Relaxed structures from a DFT study of an In vacancy near the interface of Al2O3 on cation-terminated In0.5Ga0.5As(001)

They can include metastable forms and reference structures, such as a clean host or a free molecule. Learned potentials proposed many of the starting structures, and made any amorphous part.

A periodic cell (Al58As48Ga28H2In27O98, charge +2, net moment 1 μB), relaxed in r2SCAN:
261
Lattice="11.849 0 0 0 11.7451 0 0.4268 0.5867 31.418" pbc="T T T"
In 0.365 0.071 0.01
In 6.587 5.671 0.029
O 7.978 10.659 0.114
Ga 9.123 3.14 0.157
In 11.476 6.582 0.238
In 6.198 0.063 0.486
Ga 9.104 9.362 0.804
Ga 2.969 9.207 0.9
As 4.418 4.601 1.237
As 7.682 1.841 1.672
As 7.679 7.512 1.704
As 10.327 4.714 1.782
As 1.585 7.466 1.768
As 10.682 10.867 1.945
As 4.522 10.607 2.032
H 2.052 0.971 2.283
As 0.09 3.17 2.975
In 5.924 3.304 3.039
Ga 3.142 5.957 2.972
Ga 9.095 0.481 3.216
Ga 3.025 0.303 3.326
Ga 8.921 6.134 3.301
In 6.091 8.92 3.28
In 0.188 9.092 3.331
As 1.584 4.565 4.466
As 4.451 1.793 4.631
As 10.464 2.008 4.636
As 4.339 7.5 4.613
As 7.72 10.59 4.578
As 7.529 4.663 4.664
As 10.332 7.635 4.673
As 1.765 10.537 4.787
In 0.126 0.337 6.125
In 6.061 0.274 6.076
Ga 3.018 3.172 6.081
In 0.108 6.131 6.077
Ga 8.993 9.13 6.137
Ga 8.97 3.318 6.16
In 5.982 6.151 6.159
Ga 3.095 9.032 6.181
As 1.705 1.766 7.622
As 7.649 1.752 7.561
As 4.36 4.662 7.562
As 10.367 4.719 7.613
As 1.695 7.578 7.589
As 7.607 7.655 7.579
As 4.475 10.544 7.577
As 10.353 10.604 7.569
In 6.013 3.216 9.038
In 11.935 9.091 9.043
Ga 3.088 0.264 9.056
Ga 8.99 0.292 9.076
In 11.939 3.221 9.108
Ga 3.051 6.126 9.073
Ga 8.986 6.195 9.057
In 6.027 9.094 9.111
As 4.436 1.745 10.524
As 7.619 4.711 10.501
As 4.429 7.575 10.536
As 10.358 7.618 10.541
As 1.684 10.558 10.504
As 7.637 10.564 10.547
As 10.351 1.733 10.56
As 1.677 4.716 10.554
Ga 3.019 9.046 11.948
In 6.064 0.317 12.02
Ga 3.05 3.23 11.976
Ga 8.987 3.25 11.989
Ga 8.978 9.063 12.012
In 11.953 0.257 12.052
In 6.055 6.151 12.056
In 11.944 6.165 12.077
As 4.407 10.513 13.338
As 1.672 1.824 13.461
As 7.639 1.83 13.479
As 4.426 4.659 13.469
As 10.361 4.654 13.527
As 1.677 7.663 13.535
As 10.329 10.497 13.484
As 7.662 7.603 13.552
Ga 3.084 0.275 14.74
Ga 9.002 0.305 14.881
Ga 3.064 6.132 14.919
In 5.997 9.149 14.89
In 5.977 3.205 15.01
In 11.938 3.223 15.091
Ga 9.023 6.079 15.054
In 11.819 9.008 15.066
As 1.622 10.713 16.21
As 4.505 1.476 16.33
As 7.472 10.778 16.302
As 4.502 7.574 16.375
As 10.378 1.588 16.492
As 7.655 4.554 16.524
As 1.781 4.717 16.473
As 10.387 7.449 16.674
Ga 2.905 9.063 17.42
Ga 8.765 9.124 17.5
Ga 3.079 2.918 17.624
In 6.423 6.454 17.792
In 0.437 0.492 18.024
Ga 8.884 2.822 18.004
O 1.534 8.009 18.166
In 6.087 0.4 18.286
In 0.505 6.193 18.293
O 7.383 8.175 18.389
O 1.631 2.136 18.585
O 7.857 1.502 18.936
O 4.341 3.339 18.952
H 9.651 3.705 19.024
O 2.821 10.03 19.104
O 8.763 10.168 19.135
O 3.39 6.037 19.521
O 4.346 0.71 19.621
Al 1.365 8.988 19.605
O 5.739 10.259 19.681
O 0.754 4.643 19.766
Al 4.597 4.849 19.786
O 6.086 5.843 19.796
Al 7.232 9.306 19.759
O 11.514 9.347 19.853
O 11.68 11.773 19.963
Al 1.175 2.972 20.068
Al 10.21 10.649 20.134
Al 4.053 10.794 20.158
O 11.824 6.981 20.495
Al 4.386 2.259 20.581
Al 8.038 1.481 20.754
O 11.498 2.51 20.83
O 6.292 2.21 20.916
Al 3.13 6.831 21.002
O 2.296 8.337 20.971
O 9.604 0.5 21.134
O 2.616 2.946 21.1
O 7.226 8.221 21.202
Al 0.5 5.529 21.252
O 4.777 4.045 21.385
Al 6.231 6.724 21.36
Al 11.031 8.355 21.354
O 9.62 9.568 21.446
O 8.593 3.105 21.51
Al 11.457 0.85 21.635
O 3.225 10.634 21.831
Al 10.326 3.293 21.94
Al 6.737 3.698 21.909
O 7.367 11.938 21.939
O 2.165 5.68 22.015
O 4.584 6.947 22.009
O 4.317 1.237 22.201
O 11.002 4.914 22.237
O 1.277 0.929 22.417
Al 3.109 4.089 22.441
O 6.964 5.446 22.361
O 9.916 7.401 22.495
Al 8.512 8.563 22.506
O 0.366 9.064 22.542
Al 2.185 9.263 22.49
Al 6.005 1.113 22.608
Al 9.001 11.49 22.811
Al 2.905 12.122 22.847
O 10.886 11.467 23.074
O 11.041 2.333 23.262
O 6.548 2.72 23.373
Al 10.325 6.026 23.487
O 1.641 3.757 23.63
O 4.173 4.765 23.726
O 2.901 8.11 23.67
O 8.556 9.967 23.69
Al 1.061 2.077 23.8
Al 3.836 6.577 23.776
O 7.594 7.685 23.847
Al 11.829 10.231 23.831
O 8.852 1.169 23.965
Al 7.35 5.968 24.033
O 1.808 10.337 24.107
O 8.997 5.165 24.249
O 6.166 0.488 24.399
O 2.818 1.294 24.409
O 11.786 6.351 24.464
Al 7.351 1.788 24.605
Al 1.223 5.105 24.747
O 5.238 6.789 24.817
Al 10.345 1.663 24.878
Al 8.164 8.94 25.104
Al 2.409 8.985 25.132
O 11.041 9.544 25.248
O 12.126 1.501 25.272
Al 5.047 4.75 25.284
O 6.822 4.812 25.272
O 2.656 5.949 25.311
O 6.333 9.56 25.409
O 9.476 7.565 25.566
Al 8.555 4.136 25.72
Al 11.415 7.766 25.716
O 10.247 3.338 25.782
Al 3.694 1.508 25.928
Al 5.383 8.174 25.919
Al 6.061 11.246 25.862
O 7.831 2.521 26.093
O 4.576 3.101 26.075
O 9.784 0.493 26.273
O 1.26 8.299 26.259
O 3.725 8.78 26.279
O 1.103 4.291 26.354
O 4.574 11.855 26.595
O 8.581 9.707 26.701
Al 10.286 10.492 26.683
Al 0.772 1.047 26.862
Al 2.636 5.171 27.02
O 4.532 5.366 27.011
O 12.152 11.163 27.045
Al 11.44 3.634 27.055
Al 9.391 6.647 27.061
O 11.156 6.565 27.06
O 6.554 7.496 27.112
O 2.407 1.584 27.219
O 6.942 12.063 27.223
Al 8.472 1.252 27.343
O 8.755 5.027 27.268
Al 2.59 8.109 27.64
Al 4.908 3.676 27.815
O 11.606 2.07 27.915
Al 7.626 8.841 28.043
O 1.913 6.441 28.079
Al 5.639 6.35 28.18
O 10.812 9.447 28.195
Al 5.432 12.09 28.382
O 3.137 3.958 28.523
O 6.333 4.607 28.52
Al 12.067 6.163 28.482
O 8.854 7.468 28.46
O 4.152 7.561 28.476
O 6.049 9.747 28.461
O 4.883 2.112 28.591
O 8.898 2.636 28.558
O 11.649 4.458 28.641
Al 12.197 10.409 28.603
Al 8.099 4.211 28.746
O 1.933 9.513 28.752
O 9.225 12.014 28.784
Al 3.09 1.85 28.877
Al 10.473 1.459 29.188
O 3.704 11.873 29.177
Al 9.988 8.473 29.458
Al 5.204 8.59 29.456
O 8.424 9.482 29.554
O 11.336 7.132 29.69
O 11.728 11.786 29.668
O 6.226 7.156 29.76
Al 3.004 10.455 29.812
Al 8.081 11.15 29.785
O 6.531 12.029 29.861
Al 0.557 3.52 29.978
O 1.78 2.175 30.126
Ga 3.092 5.042 30.267
O 8.422 4.758 30.453
O 10.901 2.652 30.604
O 4.176 9.386 30.613
O 1.319 4.923 30.741
O 10.573 8.895 31.141
O 2.186 10.864 31.315

A periodic cell (Al58As48Ga28H2In27O98, net moment 1 μB), relaxed in r2SCAN:
261
Lattice="11.849 0 0 0 11.7451 0 0.4268 0.5867 31.418" pbc="T T T"
In 0.467 0.08 0.016
O 0.622 4.085 0.047
In 6.495 5.598 0.049
Ga 9.075 3.119 0.117
O 7.864 10.577 0.148
In 11.332 6.548 0.295
In 6.132 0.047 0.489
Ga 2.889 9.124 0.839
Ga 8.98 9.271 0.868
H 2.803 2.096 1.078
As 4.412 4.559 1.377
As 7.665 1.79 1.676
As 7.561 7.458 1.75
As 10.151 4.693 1.768
As 1.557 7.392 1.782
As 1.654 1.52 1.878
Ga 0.544 3.705 1.89
As 10.581 10.772 1.873
As 4.395 10.6 2
In 5.97 3.319 3.042
Ga 3.231 5.989 3.067
Ga 9.046 0.354 3.204
Ga 8.85 6.114 3.347
In 6.018 8.949 3.263
In 0.117 9.065 3.261
Ga 3.048 0.266 3.498
As 1.629 4.511 4.268
As 7.654 10.529 4.613
As 4.525 1.79 4.681
As 10.302 1.803 4.741
As 7.517 4.619 4.745
As 4.349 7.554 4.674
As 10.326 7.587 4.684
As 1.684 10.475 4.812
In 0.17 6.015 5.923
Ga 2.99 3.207 5.969
In 6.061 0.228 6.124
Ga 8.972 9.076 6.126
In 0.089 0.302 6.158
Ga 8.954 3.249 6.194
In 5.957 6.138 6.173
Ga 3.058 9.009 6.207
As 7.616 1.714 7.63
As 1.709 1.774 7.578
As 4.323 4.639 7.557
As 10.39 4.699 7.57
As 1.647 7.511 7.563
As 7.595 7.621 7.601
As 4.435 10.525 7.608
As 10.315 10.55 7.599
Ga 3.057 0.271 9.038
In 5.967 3.211 9.039
Ga 9.001 6.155 9.028
In 11.922 9.031 9.025
Ga 8.978 0.258 9.097
In 11.933 3.2 9.07
Ga 3.023 6.103 9.054
In 6.007 9.067 9.107
As 4.406 1.729 10.536
As 7.615 4.688 10.489
As 4.405 7.549 10.534
As 10.341 7.584 10.548
As 1.66 10.535 10.484
As 10.353 1.717 10.557
As 1.659 4.687 10.552
As 7.614 10.533 10.563
Ga 3.002 9.034 11.93
In 11.944 0.232 12.037
In 6.045 0.304 12.012
Ga 3.031 3.219 11.975
Ga 8.979 3.229 11.973
In 6.047 6.13 12.036
Ga 8.966 9.035 12.008
In 11.937 6.139 12.069
As 4.389 10.498 13.332
As 1.656 1.805 13.459
As 7.629 1.816 13.471
As 4.417 4.646 13.466
As 10.347 4.637 13.525
As 1.667 7.648 13.529
As 7.649 7.579 13.549
As 10.318 10.479 13.478
Ga 3.074 12.011 14.732
Ga 8.992 0.289 14.868
Ga 3.056 6.119 14.911
In 5.986 9.134 14.873
In 5.969 3.192 15.001
In 11.929 3.21 15.083
Ga 9.014 6.065 15.05
In 11.808 8.991 15.055
As 1.61 10.702 16.198
As 4.497 1.465 16.324
As 7.459 10.765 16.287
As 4.5 7.561 16.365
As 10.366 1.576 16.482
As 7.644 4.542 16.521
As 1.771 4.707 16.469
As 10.38 7.435 16.67
Ga 2.905 9.056 17.398
Ga 8.759 9.117 17.485
Ga 3.075 2.91 17.623
In 6.417 6.445 17.791
In 0.43 0.487 18.011
Ga 8.878 2.814 17.996
O 1.533 8.004 18.143
In 6.088 0.394 18.278
In 0.507 6.186 18.299
O 7.383 8.166 18.382
O 1.626 2.127 18.58
O 7.853 1.496 18.925
O 4.343 3.333 18.94
H 9.652 3.697 19.011
O 2.83 10.023 19.08
O 8.761 10.171 19.108
O 3.383 6.025 19.507
O 4.346 0.705 19.601
Al 1.372 8.986 19.582
O 5.745 10.257 19.667
O 0.745 4.626 19.759
Al 4.593 4.84 19.784
O 6.084 5.833 19.788
Al 7.239 9.3 19.754
O 11.523 9.344 19.829
O 11.673 11.773 19.944
Al 1.172 2.958 20.07
Al 10.207 10.645 20.119
Al 4.057 10.79 20.141
O 11.814 6.963 20.463
Al 4.394 2.248 20.58
Al 8.03 1.48 20.75
O 11.489 2.506 20.825
O 6.294 2.211 20.902
O 2.291 8.321 20.942
Al 3.123 6.813 20.996
O 9.594 0.494 21.111
O 2.62 2.932 21.09
Al 0.484 5.517 21.245
O 7.22 8.213 21.191
Al 11.032 8.344 21.33
O 4.772 4.031 21.375
Al 6.224 6.716 21.358
O 9.613 9.537 21.398
O 8.59 3.101 21.503
Al 11.451 0.845 21.625
O 3.217 10.621 21.795
Al 10.319 3.289 21.947
Al 6.733 3.694 21.915
O 7.367 11.937 21.932
O 2.149 5.66 21.99
O 4.577 6.928 21.985
O 4.326 1.201 22.181
O 10.984 4.914 22.229
O 1.274 0.927 22.39
Al 3.096 4.081 22.441
O 6.953 5.444 22.363
O 9.926 7.395 22.471
Al 8.524 8.557 22.492
O 0.366 9.053 22.516
Al 2.184 9.248 22.462
Al 6.005 1.092 22.625
Al 9.005 11.505 22.811
Al 2.895 12.101 22.829
O 10.889 11.443 23.017
O 11.034 2.331 23.261
O 6.544 2.701 23.367
Al 10.307 6.031 23.49
O 1.635 3.749 23.619
O 2.905 8.096 23.629
O 4.188 4.747 23.708
O 8.579 9.97 23.663
Al 1.061 2.064 23.794
Al 3.838 6.559 23.81
O 7.634 7.694 23.833
Al 11.832 10.226 23.809
O 8.865 1.174 23.962
Al 7.288 5.996 24.053
O 1.821 10.335 24.059
O 8.975 5.182 24.245
O 6.19 0.468 24.398
O 2.821 1.283 24.371
O 11.783 6.356 24.441
Al 7.357 1.783 24.612
Al 1.214 5.107 24.744
O 5.317 6.817 24.73
Al 10.338 1.696 24.917
Al 8.196 8.949 25.094
Al 2.423 8.979 25.092
O 12.115 1.453 25.238
O 11.046 9.553 25.228
Al 5.065 4.637 25.256
O 6.825 4.783 25.256
O 2.662 5.947 25.262
O 6.373 9.557 25.397
O 9.502 7.567 25.558
Al 8.57 4.146 25.719
Al 11.426 7.763 25.704
O 10.277 3.374 25.807
Al 3.703 1.466 25.9
Al 5.422 8.164 25.896
Al 6.091 11.234 25.881
O 4.652 3.018 25.998
O 7.865 2.523 26.076
O 1.267 8.308 26.209
O 3.751 8.761 26.21
O 9.773 0.502 26.286
O 1.072 4.312 26.334
O 4.587 11.822 26.574
O 8.612 9.71 26.687
Al 10.311 10.504 26.689
Al 0.753 1.053 26.849
O 4.563 5.36 26.912
Al 2.649 5.118 27.042
O 12.128 11.169 27.04
O 2.404 1.516 27.145
Al 11.461 3.68 27.131
O 11.164 6.54 27.052
Al 9.398 6.65 27.058
O 6.602 7.471 27.075
O 6.954 12.073 27.231
O 8.747 5.042 27.266
Al 8.481 1.273 27.378
Al 2.63 8.099 27.595
Al 4.881 3.673 27.765
O 11.569 2.073 27.878
O 1.94 6.466 28.002
Al 7.65 8.84 28.029
Al 5.637 6.334 28.133
O 3.134 3.838 28.247
O 10.841 9.452 28.202
O 4.198 7.561 28.398
O 6.074 9.707 28.432
Al 5.414 12.136 28.384
O 8.852 2.666 28.541
O 6.302 4.612 28.481
Al 12.127 6.214 28.461
O 8.883 7.472 28.46
O 4.916 2.123 28.552
Al 0.388 10.411 28.598
Al 8.047 4.217 28.733
O 1.986 9.525 28.668
Al 3.069 1.993 28.783
O 11.832 4.495 28.75
O 9.236 12.051 28.84
Al 10.548 1.436 29.223
O 3.698 11.924 29.162
Al 5.221 8.56 29.431
Al 10.001 8.484 29.459
O 8.448 9.507 29.514
O 6.218 7.116 29.749
O 11.427 7.186 29.682
O 11.777 11.787 29.676
Al 3.042 10.469 29.752
Al 8.072 11.156 29.803
O 6.512 12.021 29.857
O 1.762 2.221 30
Al 0.62 3.568 30.169
O 8.349 4.738 30.44
O 10.876 2.653 30.598
O 4.199 9.383 30.575
O 10.455 8.822 31.179
O 2.126 10.742 31.225

A periodic cell (Al58As48Ga28H2In27O98, charge +1), relaxed in r2SCAN:
261
Lattice="11.849 0 0 0 11.7451 0 0.4268 0.5867 31.418" pbc="T T T"
In 0.471 0.071 0.016
In 6.517 5.593 0.03
Ga 9.079 3.113 0.11
O 0.624 4.053 0.058
O 7.873 10.584 0.147
In 11.33 6.577 0.283
In 6.145 0.056 0.488
Ga 2.913 9.125 0.84
Ga 8.991 9.286 0.863
H 2.838 2.075 1.052
As 4.432 4.557 1.374
As 7.703 1.769 1.697
As 10.164 4.724 1.733
As 7.579 7.455 1.743
As 1.578 7.383 1.778
As 1.687 1.518 1.864
Ga 0.528 3.68 1.898
As 10.585 10.777 1.892
As 4.415 10.599 2.011
In 6.003 3.319 3.043
Ga 3.247 5.977 3.084
Ga 9.155 0.424 3.318
Ga 8.863 6.094 3.335
In 6.054 8.956 3.257
In 0.147 9.062 3.261
Ga 3.044 0.258 3.496
As 1.632 4.506 4.261
As 10.54 2.046 4.498
As 7.69 10.544 4.6
As 4.526 1.796 4.671
As 4.37 7.564 4.666
As 10.325 7.595 4.671
As 7.554 4.588 4.751
As 1.664 10.494 4.832
In 0.162 5.993 5.928
Ga 2.979 3.191 5.995
In 6.079 0.225 6.115
In 11.814 0.375 6.064
Ga 9.05 3.121 6.118
Ga 8.978 9.076 6.146
In 5.975 6.115 6.164
Ga 3.057 9.009 6.214
As 1.673 1.732 7.545
As 4.323 4.642 7.549
As 10.369 4.675 7.545
As 1.643 7.5 7.549
As 7.636 1.709 7.608
As 7.598 7.606 7.594
As 4.436 10.535 7.595
As 10.33 10.565 7.584
Ga 3.045 0.269 9.043
In 5.988 3.196 9.025
Ga 9.005 6.134 9.038
In 11.917 9.032 9.018
Ga 8.978 0.243 9.105
In 11.944 3.196 9.052
Ga 3.023 6.098 9.074
In 6.01 9.063 9.101
As 4.399 1.742 10.519
As 10.35 1.729 10.543
As 1.649 4.683 10.548
As 7.606 4.682 10.487
As 4.399 7.561 10.528
As 10.34 7.587 10.538
As 1.65 10.53 10.48
As 7.608 10.526 10.562
Ga 2.993 9.035 11.949
In 11.937 0.238 12.039
In 6.038 0.306 12.012
Ga 3.031 3.217 11.989
Ga 8.979 3.229 11.988
In 6.044 6.132 12.042
Ga 8.962 9.03 12.025
In 11.93 6.14 12.077
As 4.38 10.508 13.329
As 1.645 1.809 13.459
As 7.619 1.816 13.468
As 10.339 4.645 13.529
As 4.409 4.656 13.465
As 1.657 7.646 13.532
As 10.313 10.486 13.476
As 7.642 7.578 13.551
Ga 3.066 12.015 14.749
Ga 8.984 0.294 14.883
Ga 3.05 6.123 14.933
In 5.98 9.143 14.88
In 5.966 3.199 15.01
In 11.921 3.214 15.097
Ga 9.009 6.07 15.074
In 11.8 8.995 15.068
As 1.599 10.708 16.203
As 4.494 1.472 16.323
As 7.446 10.772 16.289
As 4.496 7.57 16.368
As 10.36 1.582 16.487
As 7.636 4.548 16.529
As 1.763 4.707 16.477
As 10.378 7.443 16.678
Ga 2.901 9.064 17.408
Ga 8.752 9.124 17.496
Ga 3.071 2.908 17.639
In 6.41 6.452 17.807
In 0.423 0.486 18.029
Ga 8.872 2.814 18.013
O 1.525 8.014 18.142
In 6.082 0.397 18.305
In 0.526 6.188 18.332
O 7.376 8.174 18.387
O 1.618 2.127 18.584
O 7.851 1.494 18.93
O 4.34 3.336 18.941
H 9.647 3.708 19.014
O 2.825 10.031 19.081
O 8.753 10.181 19.107
O 3.367 6.023 19.507
O 4.335 0.71 19.598
Al 1.365 8.994 19.588
O 5.744 10.268 19.667
O 0.741 4.62 19.771
Al 4.58 4.841 19.793
O 6.071 5.837 19.791
Al 7.236 9.305 19.766
O 11.515 9.343 19.827
O 11.668 11.772 19.953
Al 1.165 2.951 20.083
Al 10.2 10.648 20.128
Al 4.05 10.794 20.15
O 11.811 6.957 20.46
Al 4.39 2.248 20.593
Al 8.023 1.478 20.761
O 11.477 2.504 20.825
O 6.287 2.21 20.901
O 2.285 8.32 20.939
Al 3.113 6.81 21.002
O 9.586 0.49 21.116
O 2.616 2.928 21.095
O 7.21 8.213 21.195
Al 0.476 5.512 21.258
Al 11.024 8.34 21.33
O 4.764 4.028 21.379
Al 6.216 6.715 21.367
O 9.602 9.528 21.39
O 8.582 3.098 21.506
Al 11.441 0.85 21.643
O 3.211 10.616 21.794
Al 6.727 3.69 21.921
O 7.358 11.932 21.935
Al 10.311 3.288 21.953
O 2.141 5.657 21.994
O 4.568 6.923 21.986
O 4.321 1.188 22.181
O 10.975 4.911 22.237
O 1.27 0.925 22.394
Al 3.088 4.078 22.449
O 6.944 5.44 22.366
O 9.923 7.391 22.47
Al 8.519 8.552 22.495
O 0.36 9.051 22.512
Al 2.178 9.242 22.465
Al 5.997 1.082 22.638
Al 8.997 11.503 22.82
Al 2.887 12.092 22.837
O 10.881 11.435 23.019
O 11.029 2.317 23.255
O 6.534 2.694 23.37
Al 10.297 6.032 23.5
O 1.627 3.747 23.622
O 2.899 8.091 23.631
O 4.182 4.74 23.714
O 8.575 9.965 23.663
Al 1.062 2.06 23.8
Al 3.831 6.554 23.82
O 7.631 7.69 23.834
Al 11.827 10.221 23.81
O 8.857 1.174 23.964
Al 7.274 5.994 24.06
O 1.818 10.333 24.057
O 8.965 5.179 24.247
O 6.186 0.463 24.405
O 2.818 1.28 24.374
O 11.778 6.354 24.443
Al 7.349 1.781 24.619
O 5.318 6.814 24.727
Al 1.208 5.105 24.75
Al 10.333 1.692 24.92
Al 8.193 8.944 25.095
Al 2.42 8.976 25.094
O 12.111 1.452 25.24
O 11.043 9.548 25.228
Al 5.06 4.62 25.26
O 6.817 4.774 25.258
O 2.657 5.944 25.266
O 6.371 9.552 25.399
O 9.5 7.562 25.558
Al 8.565 4.143 25.72
Al 11.424 7.76 25.707
O 10.273 3.37 25.807
Al 3.7 1.457 25.906
Al 5.42 8.159 25.896
Al 6.089 11.227 25.889
O 4.65 3.007 26.005
O 7.861 2.52 26.082
O 1.264 8.306 26.213
O 3.749 8.755 26.211
O 9.769 0.498 26.285
O 1.067 4.308 26.338
O 4.584 11.813 26.58
O 8.609 9.707 26.688
Al 10.307 10.501 26.687
Al 0.751 1.051 26.851
O 4.558 5.351 26.913
Al 2.645 5.111 27.047
O 12.126 11.166 27.04
O 2.401 1.51 27.149
Al 11.455 3.676 27.133
O 11.16 6.534 27.052
Al 9.395 6.645 27.058
O 6.598 7.466 27.076
O 6.952 12.068 27.237
O 8.743 5.037 27.267
Al 8.479 1.268 27.38
Al 2.627 8.093 27.597
Al 4.877 3.665 27.771
O 11.565 2.069 27.881
O 1.937 6.46 28.005
Al 7.647 8.836 28.028
Al 5.632 6.328 28.131
O 10.836 9.451 28.196
O 3.13 3.831 28.253
O 4.196 7.556 28.401
O 6.072 9.706 28.433
Al 5.41 12.129 28.389
O 8.848 2.659 28.547
O 6.298 4.607 28.486
Al 12.123 6.21 28.461
O 8.88 7.469 28.46
O 4.914 2.116 28.56
Al 12.235 10.405 28.595
Al 8.042 4.209 28.729
O 1.982 9.518 28.675
Al 3.066 1.985 28.786
O 11.827 4.491 28.755
O 9.236 12.043 28.839
Al 10.547 1.427 29.224
O 3.695 11.917 29.168
Al 5.221 8.557 29.428
Al 9.998 8.487 29.452
O 8.442 9.5 29.519
O 6.217 7.112 29.748
O 11.426 7.192 29.676
O 11.775 11.777 29.681
Al 3.039 10.461 29.755
Al 8.069 11.151 29.8
O 6.51 12.015 29.864
O 1.758 2.207 30.002
Al 0.619 3.558 30.167
O 8.348 4.732 30.439
O 10.873 2.644 30.601
O 4.204 9.379 30.577
O 10.469 8.848 31.168
O 2.135 10.734 31.24
